Computed values

RPBE on r²SCAN geometries predicts that dissolved K in ScAl (Pm-3m) (rich limits set by the pure elements or spontaneous vacancies, ignoring other compounds) (remark: the same calculation in r2SCAN missed its lab check; may not be converged with the cell's size; this route is in doubt) has an equilibrium E_a for Sc-vacancy-assisted diffusion from the ground-state site, Sc-rich of 2.53 eV and an equilibrium activation energy for diffusion by the Sc vacancy mechanism, relative to its most stable site (Al-rich limit) of 1.67 eV.